First-principles data

According to r2SCAN+rVV10, an N atom (in C16H41N4Ta; bonded to H, 2 C and Ta; donating an H bond to O) of reacted Ta(NtBu)(NEt2)3 (turned into C16H41N4Ta (with H2 from the slab, on O)) on amorphous Al2O3 with 7.2 OH per nm² (coverage 0.45 per nm²) (remark: one small patch, and a learned potential made the glass; the surface is metastable, as it has a lower form; other products may be lower) has a bond length N-H of 1.06 Å, a bond length N-C of 1.49 Å, a bond length N-Ta of 2.26 Å, a hydrogen-bond length from H to its acceptor (donated to O) of 1.62 Å and a height above the adsorbate-free surface's top heavy atom of 1.3 Å.
According to r2SCAN+rVV10, an N atom (in H3N2; bonded to 2 H and N, and to Cu of the surface) of the adsorbed product of the step N2H4 → NHNH2* + H* (N2H4 dissociates at a bond to H) on bare (100)-oriented copper surface (at a coverage of 0.99/nm²) (remark: the product may have lower forms) has a bond length N-H of 1.02 Å, a bond length N-N of 1.46 Å, a bond length N-Cu (to the surface) of 2.08 Å and a height above the adsorbate-free surface's top heavy atom of 1.9 Å.